Computed values

## grain boundary diffusion of Cr along the Σ5 (310)[001] symmetric tilt grain boundary in fcc Au
DFT-PBEsol results
remark: the same calculation in r2SCAN missed its lab check; may depend on the cell's width; metastable, as the host can rebuild around the defect
activation energy in the easiest direction minus the bulk value: -0.56 eV
minimum Q_gb plus segregation energy, relative to lattice diffusion: -0.57 eV

## grain boundary diffusion of Sb along the Σ5 (310)[001] symmetric tilt grain boundary in fcc Cu
RPBE results
remark: the same calculation in r2SCAN missed its lab check; may depend on the cell's width
activation energy in the easiest direction minus the bulk value: -0.24 eV
minimum Q_gb plus segregation energy, relative to lattice diffusion: -1.07 eV

## Ag self-diffusion along the Σ9 (221)[1-10] symmetric tilt grain boundary in fcc Ag
DFT-PBEsol results
remark: the same calculation in r2SCAN missed its lab check; may depend on the cell's width
activation energy in the easiest direction minus the bulk value: -0.92 eV

## Mo self-diffusion along the Σ3 (112)[1-10] symmetric tilt grain boundary in bcc Mo
DFT-PBEsol results
remark: the same calculation in r2SCAN missed its lab check; may depend on the cell's width
activation energy in the easiest direction minus the bulk value: -0.49 eV

## Ir self-diffusion along the Σ5 (001) twist grain boundary in fcc Ir
DFT (r2SCAN) results
remark: this method missed its lab check; may depend on the cell's width
activation energy in the easiest direction minus the bulk value: -2.06 eV

## Rh self-diffusion along the coincidence interface of Rh(111) with N-terminated WC-type TaN(0001), matched at 16:13 surface cells, rotated by 13.9°, TaN strained by 1.5% and 1.5%
DFT-PBEsol results
remark: the same calculation in r2SCAN missed its lab check; an idealized interface; may depend on the cell's width
activation energy in the easiest direction minus the bulk value: -1.75 eV